Simulation summary

Calculations on the band of the Si-O stretch of O bonded to Mg and Si (one mode per cell) at the reacting site after the step Mg-O-H* + Hf(NMe2)4 → Mg-O-Hf(NMe2)3* + HNMe2 (earlier: MgCp2 binds at O-H and loses Cp as CpH, then H2O replaces the grafted group's Cp with OH, releasing CpH) on low-cristobalite SiO2(101) (single-silanol coverage: 4.9 nm⁻²) (1.6 nm² surface cell) with DFT-PBEsol (remark: such values missed their lab check in r2SCAN+rVV10; the product may have lower forms) yield a band position (harmonic approximation) of 1092 cm-1. With HISS, we obtain for N substituting for O near the a-HfO2/a-InGa3Zn2O8 interface (interface 1, depth 1.9 Å into a-HfO2, CN(Hf) = 3, CN(Zn) = 1) (remark: one site in one model; one charge is only metastable; includes a wider rearrangement of the stack; not converged with the cell's size; the same calculation in HSE06 missed its lab check) an E_t − E_v (+3/+2), a-InGa3Zn2O8 of 3.85 eV. Calculations on Ni(CH2CHCH2) adsorbed on the Al-terminated Ni2Al3(10-11) surface with rev-vdW-DF2 yield a minimum adsorbate–surface Ni–Al distance of 2.32 Å, a minimum adsorbate–surface C–Al distance of 2.43 Å, a length of the longest Ni-C bond within the adsorbed species of 2.13 Å, a length of the longest C-H bond within the adsorbed species of 1.10 Å and a largest C-C bond length inside the adsorbate of 1.45 Å. Calculations on a surface N atom (bonded to H and 2 Si, and to Al of the adsorbate; 0.8 Å below the adsorbate-free surface's top heavy atom) beside intact adsorbed AlMe3 on amorphous Si3N4 with surface densities of 4.3 F per nm² and 4.3 NH per nm² (θ = 0.86 nm⁻²) with PBEsol ΔSCF on r2SCAN+rVV10 geometries (remark: its lab check passed, but had no case like this; one small patch, and a learned potential made the glass; the surface is metastable, as it has a lower form) yield a N 1s core ionization energy (relative to the vacuum level of the surface with no adsorbate, calibrated using one experimental peak) of 403.50 eV and a N 1s relative binding energy (substrate line set to zero) of 0.57 eV.